Computed values

C₈H₂₂I₄N₂Pb (space group P2₁/c) by r²SCAN shifted to the HSE06 gap + SOC → index of refraction for 589 nm light polarized perpendicular to the bc-plane 2.08, nb(589 nm) 2.23, RI at 589 nm (along c) 2.25